Simulation summary

Formula; Space group; Case; Theory; Mean outward displacement of first-shell atoms from the defect site [Å]; Largest atomic shift in the host crystal [Å]
HgZn₃S₄; P-4m2; neutral zinc vacancy (site 1 of 2), biaxial ε∥ = +1.2%, (001) plane in the ordered lattice's basis, cell size 32 atoms; DFT-PBEsol; -0.083; 0.118
tungstenite (tungsten disulphide); P6₃/mmc; neutral tungsten vacancy, +2.4% biaxial strain in the (0001) plane, 24-atom supercell; PBE+D3(BJ); 0.030; 0.084
SnSi₇Ge₈; P1; neutral silicon vacancy (site 6 of 7), simulation box of 32 atoms; DFT-PBE; -0.304; 0.525
TaWN2; P-6m2; neutral W vacancy, 36-atom cell; DFT-PBEsol; 0.054; 0.123